NbMn4Pt15 in P4/mmm by r2SCAN → resistivity × MFP, worst axis 19.0 ×10⁻¹⁶ Ω m², spin polarization P of the electric current 5 %
tetragonal SrAlSi in I41md by r2SCAN → resistivity × MFP, worst axis 23.4 ×10⁻¹⁶ Ω m²